When Ti3ZrN4 (C2/m, #12) is calculated with RPBE (remark: doubtful: it includes the strain energy of another functional's geometry), the ΔH_f is -1.50 eV per atom.